* α-cristobalite SiO2(101) with 4.9 single silanols per nm², reaction O-SiH2(NEt2)* + O3 → O-SiH(NEt2)(OOOH)* (oxidant's insertion; following O-H* + SiH2(NEt2)2 → O-SiH2(NEt2)* + HNEt2; the grafted Si is bonded to one O of the surface), 1.63 nm² cell: transition-state theory on RPBE//r2SCAN+rVV10 (remark: not checked against measurements; a lower path may exist; one determinant describes ozone poorly) base-10 logarithm of the per-site rate (s⁻¹, per free site) of barrier crossing from the gas at 1 Torr and 100 °C -1.6, base-10 logarithm of the per-site rate (s⁻¹, per free site) of barrier crossing from the gas at 1 Torr and 200 °C -0.8, base-10 logarithm of the per-site rate (s⁻¹, per free site) of barrier crossing from the gas at 1 Torr and 300 °C -0.2, base-10 logarithm of the per-site rate (s⁻¹, per free site) of barrier crossing from the gas at 1 Torr and 400 °C 0.2